r2SCAN with hybrid band edges gives the GaN/amorphous Ga0.7Si0.3O1.65 interface (remark: a learned potential made the glass) a ΔEv (barrier for holes from GaN into Ga0.7Si0.3O1.65) of 1.38 eV. r2SCAN with HSE06 band edges gives MoPt on amorphous SiO2 (remark: a learned potential made the glass; doubtful) a barrier height ΦBp of 4.66 eV. r2SCAN+rVV10 with HSE06 band edges predicts that P-31m Ta2N(11-2-1) on Fm-3m PbSe(110) (remark: this method failed a lab check: a barrier's change between two metals on one substrate) has a barrier height ΦBp of 0.415 eV. r2SCAN with HSE06 band edges gives Pt3Ni on amorphous HfO2 (remark: a learned potential made the glass; doubtful) a barrier height ΦBp of 2.90 eV. r2SCAN with HSE06 band edges gives CaPt on amorphous ZrO2 (remark: a learned potential made the glass; doubtful) a barrier height ΦBp of 4.28 eV. r2SCAN with HSE06 band edges predicts that amorphous HfSiO4 covered by IrZr (remark: a learned potential made the glass; doubtful) has a barrier height ΦBp of 4.82 eV. r2SCAN+rVV10 with HSE06 band edges gives the fcc Al (100)/cubic PbSe (100) interface, coincidence cell 2 (remark: this method failed a lab check: a barrier's change between two metals on one substrate) a barrier height ΦBp of 0.502 eV. r2SCAN with HSE06 band edges gives amorphous HfO2 covered by Mo3Cr (remark: a learned potential made the glass; doubtful) a barrier height ΦBp of 3.90 eV. r2SCAN with hybrid band edges predicts that amorphous Al0.5Ge0.5O1.5N0.17 on GaN (remark: a learned potential made the glass) has a ΔEv (barrier for holes from GaN into Al0.5Ge0.5O1.5N0.17) of 1.07 eV. r2SCAN+rVV10 with HSE06 band edges predicts that 1L-BiOCl in contact with Cu (100) (remark: this method failed a lab check: a barrier's change between two contacts, against spectra) has a barrier height ΦBp of 3.88 eV. r2SCAN with HSE06 band edges gives amorphous SiO2 covered by Be3Ni (remark: a learned potential made the glass; doubtful) a barrier height ΦBp of 5.29 eV. r2SCAN with HSE06 band edges predicts that amorphous ZrO2 covered by Co3Nb (remark: a learned potential made the glass; doubtful) has a barrier height ΦBp of 3.68 eV. r2SCAN with HSE06 band edges gives AuIr on amorphous Al2O3 (remark: a learned potential made the glass; doubtful) a barrier height ΦBp of 3.40 eV. r2SCAN with HSE06 band edges gives Ta3W on amorphous SiO2 (remark: a learned potential made the glass; doubtful) a barrier height ΦBp of 5.09 eV. r2SCAN with HSE06 band edges predicts that Ti3Hf on amorphous SiO2 (remark: a learned potential made the glass; doubtful) has a barrier height ΦBp of 5.54 eV. r2SCAN with HSE06 band edges gives amorphous HfO2 covered by Sb3Y (remark: a learned potential made the glass; doubtful) a barrier height ΦBp of 3.98 eV.